| compound | system | functional | result |
|---|---|---|---|
| Si(110), with one H on each top Si atom | reaction Si-H* + SiH3Cl → Si-SiH3* + HCl, 1.25 nm² cell | r²SCAN+rVV10 | length of the new Si-Si bond in the product 2.35 Å |
| clean Si(001)-(2×1) with a single substitutional C in the top layer, at the nearest equivalent site not directly bonded to the reaction site | reaction SiH4(g) → SiH3* + H* (dissociative adsorption) at the two atoms of one dimer (bare Si and bare Si), 2.36 nm² simulation cell | r²SCAN+rVV10 | bond distance of the new Si-Si bond in the product state 2.33 Å; H–Si distance for the bond formed in the reaction, in the product 1.49 Å |
| clean Si(001)-(2×1) with a single substitutional As in the top layer, at the nearest equivalent site not directly bonded to the reaction site | reaction SiH2Cl2(g) → SiHCl2* + H* (dissociative adsorption) at the two atoms of one dimer (bare Si and bare Si), 2.36 nm² simulation cell | r²SCAN+rVV10 | bond distance of the new Si-Si bond in the product state 2.33 Å; H–Si distance for the bond formed in the reaction, in the product 1.49 Å |